DFT results

In2Ga2STe5 (space group Cm)
functional: PET-OMat-S (machine-learned potential)
lowest ω_opt(Γ) (< 0 if imaginary): 23.97 cm⁻¹

ScSrAs(1 0 0) surface (space group P4/nmm), 10.6 Å film
functional: r²SCAN
E_surf: 0.8 J m⁻²

FeSn2 (space group Fmmm), As substituting for Fe, 1 in 12
functional: GGA-PBEsol
energy of substitution: 1.8 eV

NiIr(10-10) surface (space group R-3m), 3.8 Å film
functional: r2SCAN+rVV10
remark: doubtful: it includes the strain energy of another functional's geometry
E_surf: 3.0 J m⁻²

GaBAl3N5 (space group Cm)
functional: GGA-PBEsol
ΔH_f: -1.1 eV/atom

CsCl-type FeCo, substitutional Ti on the Co site (Ti_Co), 1 in 16
functional: optPBE-vdW
remark: doubtful
N(E) within ~0.4 eV of E_F: 0.942 states/eV per atom
near-E_F spin polarization: -63.62 %
net μ_spin per cell: 65.51 μB
largest atomic spin magnetic moment: 2.623 μB

Hg2SeS (space group Cm)
functional: LDA
volume per atom: 26 Å³ per atom

BeMgSi2As3P (space group P1)
functional: r²SCAN
effective mass of electrons: 0.38 m0